Compound; Case; Functional; Remark; Principal ¹¹⁵In hyperfine coupling constant of smallest magnitude [MHz]; ¹¹⁵In A-tensor principal component (middle in magnitude) [MHz]; ¹¹⁵In hyperfine A-tensor eigenvalue with the largest absolute value [MHz]
indium phosphide (InP); carbon atom occupying a phosphorus lattice site neighboring a cadmium atom occupying an indium lattice site, charge -1, spin 1/2, about C3v symmetry, nucleus: In with 4 P at 2.55 to 2.56 Å, 4.68 Å from the atom with the most spin, mean of 3 alike; HSE06; the isotropic part lacks core polarization; -14.4; -14.7; -15.7